DFT results

Compound; Symmetry; Case; Theory; Remark; Result
Ti-Nb compound TiNb₇; I4/mmm, #139; -; OFR2; -; mean density of states in a window of roughly ±0.2 eV centred on E_F 1.654 states/eV per atom
ordered Ge₀.₃₇₅Si₀.₆₂₅; P4̄m2, #115; Sn at the Si position (next to 2 Ge and 2 Si), 1 out of 20; r2SCAN; -; substitution energy 0.46 eV
ScMoO₂ (scandium molybdenum oxide); R3̄m, #166; (101̄0) surface plane, 4.4 Å thick film; PBEsol; -; E_vac − E_F 4.00 eV
Rh-Ni-Al compound RhNi₄Al₅; P4/mmm, #123; (110) surface plane, 6.1 Å thick film; r2SCAN+rVV10; -; E_vac − E_F 4.88 eV
ordered Mg₀.₅Zn₀.₅Ni₂; F4̄3m, #216; Ag at the Zn position, 1 out of 4; HSE12s; -; mean density of states in a window of roughly ±0.4 eV centred on E_F 0.578 states/eV per atom
PdPtTe₃Se; -; ultrathin sheet; r2SCAN+rVV10; doubtful; E_vac − E_F 5.33 eV
HgPH3; P21/m; sheet, 3 layers; rVV10; -; VBM depth below vacuum 5.36 eV
BaLaPd₂Sb₂ (barium lanthanum palladium antimonide); P3̄m1, #164; -; MS-PBEl; doubtful: it includes the strain energy of another functional's geometry; formation energy from the elements -1.10 eV per atom
Ta3B4; Immm; -; AM05; -; mean density of states in a window of roughly ±0.4 eV centred on E_F 0.273 states/eV per atom
TiRuSi (titanium ruthenium silicide); Pnma, #62; (010) surface plane, 5.9 Å thick film; HSE06; doubtful: it includes the strain energy of another functional's geometry; surface energy per unit area 2.78 J/m²
Sc₃Lu₃Se₄S₄; P1̄, #2; -; PBEsol; -; formation energy from the elements -1.91 eV per atom
Y₆Te₃Se₂; C2/m, #12; P at the Se position, 1 out of 6; r2SCAN; -; "cell parameter a 7.180 Å; lattice parameter b 4.146 Å; cell length c 20.94 Å; average distance from the dopant site to its 6 nearest neighbors 2.781 Å; relative change in volume per atom -0.193 %"
Mn-Ir-Ga compound Mn₃Ir₄Ga; Pmmm, #47; neutral Ir vacancy (next to 4 Ga, 4 Ir and 4 Mn), 32-atom simulation cell; PBEsol; doubtful; "mean density of states in a window of roughly ±0.4 eV centred on E_F 0.655 states/eV per atom; spin polarization near the Fermi level 3.06 %; net spin magnetization integrated over the cell 14.3 μ_B; largest single-site spin moment (m_max) 3.006 μ_B"
Ta-Pt compound TaPt₄; C2/m, #12; neutral interstitial N, 30-atom supercell, Pt-rich conditions; r2SCAN+D3(BJ)+SOC; doubtful: it includes the strain energy of another functional's geometry; ΔE_f 0.93 eV
Ca2PtAuN; P4/mmm; neutral N vacancy, 30-atom cell, from the pure elements; r2SCAN; -; ΔE_f 1.28 eV
Y-Pd-In compound Y₂PdIn₈; P4/mmm, #123; Ag at the In position (site 1 of 3), 1 out of 24; PBEsol; doubtful; substitution energy 0.18 eV